ordered Sn₀.₄Si₀.₂Ge₀.₄(0 1 0) surface [C2/m], 7.6-Å-thick slab | DFT-PBEsol | density of states within about 0.2 eV of the Fermi level 0.438 states/eV per atom
YScAuAg(1 1 0) surface [F4̄3m], 7.4-Å-thick slab | hybrid DFT (HSE06) | density of states within about 0.2 eV of the Fermi level 0.698 states/eV per atom
FeCo₅Al₄, (110) film, roughly 8 Å in thickness, outermost Al sites occupied by Sn | DFT (r2SCAN) | density of states within about 0.2 eV of the Fermi level 0.419 states/eV per atom | spin polarisation near the Fermi level -2.15 % | largest spin moment on one atom 3.039 μB
Au₄ZnGe(0 1 0) surface [Fddd], 4.5-Å-thick slab | DFT-PBEsol | density of states within about 0.2 eV of the Fermi level 0.439 states/eV per atom
LaIrAl₃(1 0 0) surface [I4mm], 10.7-Å-thick slab | hybrid DFT (HSE06) | density of states within about 0.2 eV of the Fermi level 0.554 states/eV per atom
Sc₃CoIn₂(1 1 0) surface [P4/mmm], 4.5-Å-thick slab | hybrid DFT (HSE06) | density of states within about 0.2 eV of the Fermi level 0.415 states/eV per atom | spin polarisation near the Fermi level -39.33 % | largest spin moment on one atom 1.795 μB
Fe₂Ga₂S₅ [P3̄m1], sheet, number of layers: 1 | rVV10 (remark: not the ground state) | density of states within about 0.2 eV of the Fermi level 0.838 states/eV per atom | spin polarisation near the Fermi level -63.01 % | largest spin moment on one atom 3.209 μB
AuCu₂Zn, (100) film, roughly 8 Å in thickness, outermost Au sites occupied by Pd | DFT-PBEsol (remark: doubtful) | density of states within about 0.2 eV of the Fermi level 0.403 states/eV per atom
MgPd₈(1 0 0) surface [I4/mmm], 16.5-Å-thick slab | r2SCAN+SOC | density of states within about 0.2 eV of the Fermi level 1.246 states/eV per atom
LaYInGa(1 1 0) surface [F4̄3m], 10.5-Å-thick slab | DFT (r2SCAN) | density of states within about 0.2 eV of the Fermi level 0.691 states/eV per atom
Sc₂S(101̄0) surface [P6₃/mmc], 11.9-Å-thick slab | hybrid DFT (HSE06) | density of states within about 0.2 eV of the Fermi level 0.659 states/eV per atom
Ti₅Ru₃(1 1 0) surface [P4/mmm], 4.3-Å-thick slab | hybrid DFT (HSE06) | density of states within about 0.2 eV of the Fermi level 0.923 states/eV per atom
Y4PdZn2Al [R-3m], (10-10) surface, 5.7 Å film | DFT (r2SCAN) | density of states within about 0.2 eV of the Fermi level 0.691 states/eV per atom
MgScIr₂Ga₂(112̄0) surface [P3̄m1], 6.5-Å-thick slab | DFT (r2SCAN) | density of states within about 0.2 eV of the Fermi level 0.419 states/eV per atom
MoNiAs(101̄0) surface [P6̄2m], 5.2-Å-thick slab | DFT (r2SCAN) | density of states within about 0.2 eV of the Fermi level 0.940 states/eV per atom
VMo₂B₂(1 0 1) surface [P4/mbm], 5.5-Å-thick slab | hybrid DFT (HSE06) | density of states within about 0.2 eV of the Fermi level 0.318 states/eV per atom